{"formula": "BaSrZr2O6", "sg": "Amm2", "case": "+1.6% biaxial strain in the (100) plane", "xc": "DFT (PBE)", "longest O–X distance (X = first-shell neighbor) [angstrom]": 2.195, "strain component in the direction normal to (100) [%]": -0.864}
{"formula": "monoclinic TiSi2O6", "sg": "#5", "case": "at 2.5 GPa", "xc": "DFT (PBE)", "longest O–X distance (X = first-shell neighbor) [angstrom]": 1.813, "(V − V0)/V0 [%]": -9.314}
{"formula": "monoclinic SiO2", "sg": "#5", "case": "-1% uniaxial strain along [010]", "xc": "DFT (PBEsol)", "longest O–X distance (X = first-shell neighbor) [angstrom]": 1.642, "average lateral strain [%]": 0.310}
{"formula": "α-FeSO4", "case": "-2.4% uniaxial strain along [100]", "xc": "DFT (PBE)", "longest O–X distance (X = first-shell neighbor) [angstrom]": 1.512, "average lateral strain [%]": 1.027}
{"formula": "orthorhombic SnSi2O6", "sg": "#21", "case": "+1% uniaxial strain along [010]", "xc": "DFT-LDA", "longest O–X distance (X = first-shell neighbor) [angstrom]": 1.605, "average lateral strain [%]": -0.321}
{"formula": "monoclinic V3TiO8", "sg": "#10", "case": "at 5 GPa", "xc": "r2SCAN meta-GGA", "longest O–X distance (X = first-shell neighbor) [angstrom]": 1.983, "(V − V0)/V0 [%]": -1.980}
{"formula": "Al2TaNbO8", "sg": "Cm", "case": "+3% uniaxial strain along [100]", "xc": "DFT (PBEsol)", "longest O–X distance (X = first-shell neighbor) [angstrom]": 2.000, "average lateral strain [%]": -0.911}
{"formula": "orthorhombic NiCu2O4", "sg": "#74", "case": "-1% biaxial strain in the (001) plane", "xc": "DFT (PBE)", "longest O–X distance (X = first-shell neighbor) [angstrom]": 1.984, "strain component in the direction normal to (001) [%]": 1.431}
{"formula": "orthorhombic TiZrPb2O6", "sg": "#25", "case": "+0.5% biaxial strain in the (100) plane", "xc": "DFT (PBEsol)", "longest O–X distance (X = first-shell neighbor) [angstrom]": 2.110, "strain component in the direction normal to (100) [%]": -0.389}
{"formula": "orthorhombic Ti2N2O", "sg": "#36", "case": "+1.5% uniaxial strain along [100]", "xc": "DFT (PBEsol)", "longest O–X distance (X = first-shell neighbor) [angstrom]": 1.817, "average lateral strain [%]": -0.667}
{"formula": "In3Cu5O4", "sg": "Pm", "case": "at 4 GPa", "xc": "DFT (PBEsol)", "longest O–X distance (X = first-shell neighbor) [angstrom]": 1.935, "(V − V0)/V0 [%]": -7.950}
{"formula": "monoclinic Na2CO3", "case": "+1.5% biaxial strain in the (001) plane", "xc": "DFT (PBE)", "longest O–X distance (X = first-shell neighbor) [angstrom]": 1.304, "strain component in the direction normal to (001) [%]": -1.413}
{"formula": "V2O5", "sg": "P-1", "case": "+2% biaxial strain in the (100) plane", "xc": "PBE+D3(BJ)", "longest O–X distance (X = first-shell neighbor) [angstrom]": 2.033, "strain component in the direction normal to (100) [%]": -3.291}
{"formula": "monoclinic NbTaY2O8", "sg": "#3", "case": "at 12 GPa", "xc": "DFT (PBE)", "longest O–X distance (X = first-shell neighbor) [angstrom]": 1.958, "(V − V0)/V0 [%]": -6.962}
{"formula": "HfZr3O8", "sg": "Amm2", "case": "-0.5% biaxial strain in the (010) plane", "xc": "r2SCAN meta-GGA", "longest O–X distance (X = first-shell neighbor) [angstrom]": 2.610, "strain component in the direction normal to (010) [%]": 0.397}
{"formula": "orthorhombic WSnO5", "sg": "#38", "xc": "DFT (PBEsol)", "longest O–X distance (X = first-shell neighbor) [angstrom]": 2.066}
{"formula": "orthorhombic BiAgZn2O4", "sg": "#26", "case": "+4.5% biaxial strain in the (001) plane", "xc": "DFT (PBEsol)", "longest O–X distance (X = first-shell neighbor) [angstrom]": 2.174, "strain component in the direction normal to (001) [%]": -2.713}
{"formula": "SnGe2SiO8", "sg": "Cmm2", "case": "-1% biaxial strain in the (001) plane", "xc": "DFT (PBE)", "longest O–X distance (X = first-shell neighbor) [angstrom]": 2.270, "strain component in the direction normal to (001) [%]": 0.656}
{"formula": "BaPbZr2O6", "sg": "Pmm2", "case": "-1.2% uniaxial strain along [100]", "xc": "DFT (PBE)", "longest O–X distance (X = first-shell neighbor) [angstrom]": 2.265, "average lateral strain [%]": 0.359}
{"formula": "orthorhombic ZnMgSiO4", "sg": "#74", "xc": "DFT (PBEsol)", "longest O–X distance (X = first-shell neighbor) [angstrom]": 1.671}
{"formula": "monoclinic ordered Hf0.5Zr0.5O2", "sg": "#7", "case": "-0.8% uniaxial strain along [001]", "xc": "DFT (PBEsol)", "longest O–X distance (X = first-shell neighbor) [angstrom]": 2.243, "average lateral strain [%]": 0.216}
{"formula": "Ta3NbO10", "sg": "Amm2", "case": "-1.2% biaxial strain in the (001) plane", "xc": "DFT (PBEsol)", "longest O–X distance (X = first-shell neighbor) [angstrom]": 1.984, "strain component in the direction normal to (001) [%]": 0.832}
{"formula": "tetragonal Hf2ZrBa3O9", "sg": "#123", "case": "+1% biaxial strain in the (001) plane", "xc": "DFT (PBEsol)", "remark": "doubtful", "longest O–X distance (X = first-shell neighbor) [angstrom]": 2.100}
{"formula": "orthorhombic NbTa2AsO10", "sg": "#38", "case": "-1.5% biaxial strain in the (001) plane", "xc": "DFT (PBE)", "longest O–X distance (X = first-shell neighbor) [angstrom]": 1.987, "strain component in the direction normal to (001) [%]": 0.978}
{"formula": "orthorhombic WTiLiO5", "sg": "#38", "xc": "DFT (PBEsol)", "longest O–X distance (X = first-shell neighbor) [angstrom]": 2.128}
{"formula": "orthorhombic TaTiO4", "sg": "#31", "case": "+2% biaxial strain in the (100) plane", "xc": "DFT (PBE)", "longest O–X distance (X = first-shell neighbor) [angstrom]": 2.159, "strain component in the direction normal to (100) [%]": -1.439}
{"formula": "orthorhombic Ti2SrBaO6", "sg": "#25", "case": "+1% biaxial strain in the (100) plane", "xc": "DFT (PBEsol)", "longest O–X distance (X = first-shell neighbor) [angstrom]": 2.030, "strain component in the direction normal to (100) [%]": -0.644}
{"formula": "monoclinic Zn2Sn3MgO6", "sg": "#6", "case": "-0.5% biaxial strain in the (001) plane", "xc": "PBE+D3(BJ)", "longest O–X distance (X = first-shell neighbor) [angstrom]": 2.301, "strain component in the direction normal to (001) [%]": 0.413}
{"formula": "Sr2HfRuO6", "sg": "C2/m", "case": "-0.5% biaxial strain in the (100) plane", "xc": "DFT (PBEsol)", "longest O–X distance (X = first-shell neighbor) [angstrom]": 2.050, "strain component in the direction normal to (100) [%]": 0.254}
{"formula": "columbite TiO2", "case": "+2% biaxial strain in the (100) plane", "xc": "DFT-LDA", "longest O–X distance (X = first-shell neighbor) [angstrom]": 2.065, "strain component in the direction normal to (100) [%]": -2.219}
{"formula": "monoclinic MnLi2O2F", "sg": "#9", "case": "-1% biaxial strain in the (001) plane", "xc": "DFT (PBEsol)", "longest O–X distance (X = first-shell neighbor) [angstrom]": 2.237, "strain component in the direction normal to (001) [%]": 0.481}
{"formula": "monoclinic ordered W0.5Mo0.5O3", "sg": "#11", "case": "+3% biaxial strain in the (001) plane", "xc": "rev-vdW-DF2", "longest O–X distance (X = first-shell neighbor) [angstrom]": 2.166, "strain component in the direction normal to (001) [%]": -4.141}